Calculated properties

We ran r²SCAN on Cu substituting for Ni at the Σ3 (112)[11̄0] symmetric tilt grain boundary in NiAl with the CsCl structure (substituting on the most compressed Ni site, one solute atom per 0.80 nm²) (remark: not checked against measurements) and found that its segregation energy from a substitutional site in bulk NiAl (negative if bound) is 0.08 eV.